In4Sn5(010) slab (No. 12), 9.6 Å film by GGA-PBEsol (remark: doubtful) -> density of states within about 0.2 eV of the Fermi energy 0.441 states/eV per atom
Sc3NiAu2 (P4/mmm), Cd substituting for Au, 1 in 8 by r²SCAN (remark: doubtful) -> substitution energy 1.16 eV
YMnCrSi2 (No. 119), Lu atom occupying an Y lattice site, 1 in 5 by HSE03 -> density of states within about 0.4 eV of the Fermi energy 0.307 states/eV per atom, electron spin polarization in an energy window around EF 23.50 %, net magnetic moment of the simulation cell (spin only) 1.283 Bohr magnetons, maximum spin magnetic moment on a single atom 4.007 Bohr magnetons
Al3B2P3As2 (No. 160) by r²SCAN -> unit-cell edge length a 3.671 angstrom, c 45.80 angstrom
Mg2ScGe (P4/mmm), neutral Mg-on-Ge antisite, 32-atom cell by HSE -> density of states within about 0.4 eV of the Fermi energy 0.306 states/eV per atom
Au7In6Sn2 (No. 146), Sb atom occupying a Sn lattice site (10-fold site), 1 in 4 by OFR2 -> density of states within about 0.4 eV of the Fermi energy 0.371 states/eV per atom
ordered Ti2In0.5Ga0.5(100) slab (No. 12), 13.5 Å film by mTASK -> E_vac − EF 2.85 eV
cubic double perovskite Sr2AlNbO6, Lu atom occupying a Sr lattice site, 1 in 8 by HLE16 -> maximum spin magnetic moment on a single atom 0.326 Bohr magnetons
RbSb (P212121), (001) surface, 12.7 Å film by r2SCAN+rVV10 -> electron affinity χ 1.21 eV
Hf5Si3 (P-31m) by HSE -> density of states within about 0.4 eV of the Fermi energy 0.353 states/eV per atom
VRh3(0001) slab (No. 194), 12.8 Å film by GGA-PBEsol -> E_surf 2.69 J/m^2
Au5Ag4Zn4 (No. 2), neutral Ag monovacancy, 26-atom cell by r²SCAN (remark: doubtful) -> density of states within about 0.4 eV of the Fermi energy 0.299 states/eV per atom
InSeO3F(001) slab (No. 2), 13.1 Å film by r²SCAN (remark: doubtful: it includes the strain energy of another functional's geometry) -> E_surf 0.35 J/m^2
Ba2SrS3, (100) thin film, about 11 Å thick ({110} on the underlying cubic axes), with Ra for the outermost Ba by mBEEF -> VBM depth below vacuum 3.92 eV
V2WSi6 (No. 21), neutral W monovacancy, 36-atom cell by GGA-PBEsol -> density of states within about 0.4 eV of the Fermi energy 0.408 states/eV per atom
ordered Mg0.5Zn0.5S0.5Se0.5 (No. 186), neutral S monovacancy, 32-atom cell, from the pure elements by HSE (remark: doubtful: it includes the strain energy of another functional's geometry) -> formation energy E_f 4.11 eV
RuB2 (Pmmn) by rSCAN -> density of states within about 0.4 eV of the Fermi energy 0.232 states/eV per atom
ordered Cd0.5Zn0.5SiAs2 (No. 82), Hg atom occupying a Zn lattice site, 1 in 8 by HSE -> calculated largest spacing between adjacent energy levels near the Fermi level 1.597 eV, calculated highest occupied to lowest unoccupied eigenvalue gap 1.597 eV
TaNb2WS8 (No. 160), Br atom occupying a S lattice site (site 5 of 8), 1 in 24 by OFR2 -> density of states within about 0.4 eV of the Fermi energy 0.505 states/eV per atom
InGa3Al2P6 (No. 5), neutral In on the Al site, 36-atom cell, from the pure elements by GGA-PBEsol -> formation energy E_f 0.87 eV
Rb2NbBr2I4 (No. 12) by PBEsol+DMFT -> largest persistent d-electron local moment in the paramagnet 0.987 Bohr magnetons, largest instantaneous d-electron local moment 1.724 Bohr magnetons
BiGaSnTe (R3m), sheet, 2 layers by OFR2 (remark: doubtful) -> electron affinity χ 3.86 eV
CaMg14Hf (P4/mmm), neutral Mg vacancy (site 2 of 5), 32-atom cell by LAK -> density of states within about 0.4 eV of the Fermi energy 0.527 states/eV per atom
Rh5CoAl4 (No. 123) by GGA-PBEsol -> volume 13.0 Å^3/atom
HfZr2MoN4 (No. 156), neutral Zr on the Hf site, 32-atom cell, from the pure elements by HSE (remark: doubtful: it includes the strain energy of another functional's geometry) -> formation energy E_f -0.21 eV
Sc2CuGe2 (No. 12) by MACE-MPA-0 (machine-learned potential) -> compression modulus 90 GPa
LuIn8As9 (No. 160), far pair by r2SCAN0+SOC (remark: doubtful: it includes the strain energy of another functional's geometry) -> E(pair) − E(isolated defects) -0.035 eV
RuZn4Cd2 (No. 139) by PET-OMat-S (machine-learned potential) -> volume 17.4 Å^3/atom
Sn4PtS8Se2 (No. 8), 2D sheet, 2 layers by r2SCAN+D3(BJ) (remark: doubtful: the reference from which the result counts may be unsound) -> VBM depth below vacuum 6.43 eV
Zr4CO (No. 30), neutral Zr monovacancy (next to 2 C and 1 O), 24-atom cell by HSE -> density of states within about 0.4 eV of the Fermi energy 0.490 states/eV per atom
Mo3ReS5Se3 (No. 8), neutral S monovacancy (site 1 of 5), 24-atom cell, from the pure elements by vdW-DF2 (remark: doubtful: it includes the strain energy of another functional's geometry) -> formation energy E_f 2.68 eV
Rb2CdF2Cl2 (I4/mmm), (100) surface, 4.6 Å film by DFT-LDA -> electron affinity χ 2.48 eV